- tetragonal YScPb in I4/mmm, no. 139, (100) face, 9.0 Å slab: rev-vdW-DF2 work function φ 3.59 eV
- As2Se2S, sheet: DFT-PBE IP 5.60 eV
- monoclinic ordered InSe0.75S0.25 in C2/m, no. 12, sheet, 1-layer-thick film: PBE+D3(BJ) electron effective mass m* 0.20 m₀
- In2Ga2AsP3 in Fmm2: PET-OMAD-S (machine-learned potential) heat of formation -0.27 eV atom⁻¹
- ordered Sn0.75Si0.25S2, neutral vacant sulfur site (site 2 of 3) in a sheet, 24-atom supercell: DFT-PBEsol out-of-plane distance between the outermost atoms 3.236 Å, mean radial displacement of the defect's first coordination shell (positive outward) 0.091 Å, maximum atomic displacement in the host lattice 0.534 Å
- pyrite-type palladium diantimonide, neutral antimony-on-palladium antisite, 24-atom supercell: DFT-PBEsol D(E) averaged from about 0.4 eV below to about 0.4 eV above EF 0.383 states/eV per atom
- trigonal Ti2NbAlC2 in P3m1, no. 156, neutral vacant niobium site (3-fold site), 48-site supercell, all Δμ = 0 relative to the elemental phases: DFT-r2SCAN (remark: doubtful: it includes the strain energy of another functional's geometry) formation energy 4.99 eV
- hexagonal Mg2Pd3O8 in P6_3mc, no. 186, neutral vacant magnesium site (6-fold site), 26-atom supercell: DFT (LDA) net μ_spin per cell 1.991 μB, largest local magnetic moment (spin contribution) 0.194 μB
- trigonal WMoSeTe3 in P3m1, no. 156, neutral vacant tungsten site, 24-site supercell, all Δμ = 0 relative to the elemental phases: DFT-PBE (remark: doubtful: it includes the strain energy of another functional's geometry) formation energy 2.78 eV
- monoclinic gold monoselenide in C2/m, no. 12, (010) face, 7.5 Å slab: DFT-PBE D(E) averaged from about 0.2 eV below to about 0.2 eV above EF 0.252 states/eV per atom
- Ge9Si in Cm, neutral Li interstitial, 30-atom cell: DFT-PBEsol maximum atomic displacement in the host lattice 0.099 Å
- rhombohedral AlInGa2O6 in R3, no. 146: MACE-MPA-0 (machine-learned potential) VRH shear modulus G 82.63 GPa, modulus of elasticity (Hill average) 215.9 GPa, stiffness matrix element C11 332.0 GPa, stiffness matrix element C12 152.4 GPa, stiffness matrix element C13 108.4 GPa, stiffness matrix element C33 285.4 GPa
- hexagonal RhCo3 in P-6m2, no. 187: DFT-PBE D(E) averaged from about 0.4 eV below to about 0.4 eV above EF 1.047 states/eV per atom, DOS spin polarization near EF -32.61 %, largest local magnetic moment (spin contribution) 1.825 μB
- orthorhombic ScMnNi2P2 in Pmc2_1, no. 26, (010) face, 20.6 Å slab: DFT-PBE work function φ 2.71 eV
- tetragonal trinickel tetrasulfide in I4_1/amd, no. 141, neutral nickel-on-sulfur antisite, supercell size: 28 atoms, chemical potential limit: Ni-rich: DFT (LDA) (remark: doubtful: it includes the strain energy of another functional's geometry) formation energy 1.47 eV
- orthorhombic TiNbO4 in Cmmm, no. 65, (100) face, 13.4 Å slab: DFT (LDA) theoretical energy gap 0.00 eV
- monoclinic PbSn2O3 in P2_1/m, no. 11: MACE-MPA-0 (machine-learned potential) V/N 20.2 A^3/atom
- cubic palladium silicide in Fm-3m, no. 225, copper substitutional on palladium, 1 out of 16: MACE-MPA-0 (machine-learned potential) ΔE_sub 1.10 eV
- rhombohedral gallium(II) sulfide in R-3m, no. 166, sheet, 2-layer-thick film: DFT (LDA) IP 6.08 eV [experimental value: GaS (P63/mmc): ionisation energy = 6.5 eV]
- rhombohedral Sc4ZrTi2O12 in R-3, no. 148: DFT-PBE excess enthalpy over a mechanical mixture of R-3 Sc4Ti3O12 and R-3 Sc4Zr3O12 -6.460 meV per atom
- hexagonal niobium diboride, titanium substitutional on niobium, 1 out of 8: vdW-DF-C09 (remark: doubtful: it includes the strain energy of another functional's geometry) ΔE_sub -1.11 eV
- MnP-type chromium arsenide, (010) face, 3.6 Å slab: SevenNet-0 (machine-learned potential) γ_surf 0.78 J/m2
- SiSeS in I212121: DFT-PBE heat of formation -0.52 eV atom⁻¹
- monoclinic CoNiBr4 in C2/m, no. 12, sheet, 2-layer-thick film: DFT (LDA) largest local magnetic moment (spin contribution) 2.371 μB
- nickeline (nickel arsenide) in P6_3/mmc, no. 194, neutral nickel-on-arsenic antisite, supercell size: 32 atoms, chemical potential limit: As-rich: PET-OMAD-S (machine-learned potential) formation energy 2.06 eV
- GeSeS in Cc: optB88-vdW (remark: doubtful: it includes the strain energy of another functional's geometry) excess enthalpy over a mechanical mixture of Fdd2 GeSe2 and Fdd2 GeS2 0.039 meV per atom
- delafossite PdCoO2 in R-3m, no. 166, (11-20) face, 5.6 Å slab: DFT-PBE (remark: doubtful: it includes the strain energy of another functional's geometry) γ_surf 1.49 J/m2
- trigonal GaAlNAs in P3m1, no. 156, iron substitutional on gallium (4-fold site), 1 out of 8: DFT-PBE D(E) averaged from about 0.4 eV below to about 0.4 eV above EF 0.198 states/eV per atom, DOS spin polarization near EF -29.60 %, net μ_spin per cell 2.197 μB, largest local magnetic moment (spin contribution) 2.012 μB
- hexagonal TiMoN2 in P-6, no. 174, indium substitutional on molybdenum (site 1 of 3), 1 out of 9: DFT-PBEsol D(E) averaged from about 0.4 eV below to about 0.4 eV above EF 0.216 states/eV per atom
- rhombohedral PdNi in R-3m, no. 166, (10-10) face, 5.3 Å slab: DFT (LDA) work function φ 5.21 eV
- W2MoN3 in Pmn21: DFT-PBE heat of formation -0.18 eV atom⁻¹
- orthorhombic Sc2AlN3 in Cmc2_1, no. 36: SevenNet-l3i5 (machine-learned potential) V/N 12.5 A^3/atom